Computed values

Hg2TcF5 (C2/m) | r2SCAN+rVV10 | magnitude of the spin contribution to the technetium magnetic moment in the presence of SOC 1.81 Bohr magnetons | net spin moment with SOC 3.23 μB per formula unit
Cr4SnSe8 (R-3m) | r2SCAN | magnitude of the spin contribution to the selenium magnetic moment in the presence of SOC 0.16 Bohr magnetons
VW2Ru5B2 (P4/mbm) | r2SCAN | magnitude of the spin contribution to the vanadium magnetic moment in the presence of SOC 0.64 Bohr magnetons
Ga2CoTa3C (#227) | r2SCAN | magnitude of the spin contribution to the cobalt magnetic moment in the presence of SOC 0.28 Bohr magnetons
Pt3Mn (#194) | r2SCAN | magnitude of the spin contribution to the manganese magnetic moment in the presence of SOC 4.03 Bohr magnetons | net spin moment with SOC 4.37 μB per formula unit
RhPt6Au (P4/mmm) | r2SCAN | magnitude of the spin contribution to the rhodium magnetic moment in the presence of SOC 0.95 Bohr magnetons | magnitude of the spin contribution to the platinum magnetic moment in the presence of SOC 0.25 Bohr magnetons | net spin moment with SOC 2.40 μB per formula unit
iron(III) antimonate (#65) | r2SCAN+U | magnitude of the spin contribution to the iron magnetic moment in the presence of SOC 4.03 Bohr magnetons
LaCeO2I2 (P4mm) | r2SCAN+rVV10 | magnitude of the spin contribution to the cerium magnetic moment in the presence of SOC 0.93 Bohr magnetons | net spin moment with SOC 0.99 μB per formula unit
Np5CeS6 (#12) | r2SCAN | magnitude of the spin contribution to the cerium magnetic moment in the presence of SOC 0.93 Bohr magnetons | magnitude of the spin contribution to the neptunium magnetic moment in the presence of SOC 3.47 Bohr magnetons
NpAg2SrBr8 (#2) | r2SCAN+rVV10 | magnitude of the spin contribution to the neptunium magnetic moment in the presence of SOC 2.83 Bohr magnetons | net spin moment with SOC 2.88 μB per formula unit
KYbP2O7·2H2O (#14) | r2SCAN | magnitude of the spin contribution to the ytterbium magnetic moment in the presence of SOC 0.88 Bohr magnetons | net spin moment with SOC 0.92 μB per formula unit
PaCaCl6 (#148) | r2SCAN+rVV10 | magnitude of the spin contribution to the protactinium magnetic moment in the presence of SOC 0.86 Bohr magnetons | net spin moment with SOC 0.93 μB per formula unit
NiBi2YO6 (#146) | r2SCAN+U | magnitude of the spin contribution to the nickel magnetic moment in the presence of SOC 1.74 Bohr magnetons | magnitude of the spin contribution to the oxygen magnetic moment in the presence of SOC 0.15 Bohr magnetons
Ir2EuP2 (#154) | r2SCAN | magnitude of the spin contribution to the europium magnetic moment in the presence of SOC 6.71 Bohr magnetons
K2PuI4Cl2 (C2/m) | r2SCAN+U | magnitude of the spin contribution to the plutonium magnetic moment in the presence of SOC 3.85 Bohr magnetons
Al2EuTe4 (#125) | r2SCAN+rVV10 | magnitude of the spin contribution to the europium magnetic moment in the presence of SOC 6.93 Bohr magnetons | net spin moment with SOC 6.98 μB per formula unit
Pt14RhFe (#38) | r2SCAN | magnitude of the spin contribution to the iron magnetic moment in the presence of SOC 3.55 Bohr magnetons | magnitude of the spin contribution to the rhodium magnetic moment in the presence of SOC 0.89 Bohr magnetons | net spin moment with SOC 7.67 μB per formula unit
Bi3CoZr5 (#193) | r2SCAN | magnitude of the spin contribution to the cobalt magnetic moment in the presence of SOC 1.16 Bohr magnetons
AuNi6Fe (#123) | r2SCAN | magnitude of the spin contribution to the iron magnetic moment in the presence of SOC 3.13 Bohr magnetons | magnitude of the spin contribution to the nickel magnetic moment in the presence of SOC 0.76 Bohr magnetons | net spin moment with SOC 7.20 μB per formula unit
ZnPtPdMn (#119) | r2SCAN | magnitude of the spin contribution to the manganese magnetic moment in the presence of SOC 4.04 Bohr magnetons
Zn6MnHf2 (#164) | r2SCAN | magnitude of the spin contribution to the manganese magnetic moment in the presence of SOC 3.47 Bohr magnetons
IrFeMn2 (#139) | r2SCAN | magnitude of the spin contribution to the manganese magnetic moment in the presence of SOC 3.51 Bohr magnetons | magnitude of the spin contribution to the iron magnetic moment in the presence of SOC 2.59 Bohr magnetons
Au4Cu3V (#51) | r2SCAN | magnitude of the spin contribution to the vanadium magnetic moment in the presence of SOC 2.22 Bohr magnetons
VFrI3 (#194) | r2SCAN+U+rVV10 | magnitude of the spin contribution to the vanadium magnetic moment in the presence of SOC 2.66 Bohr magnetons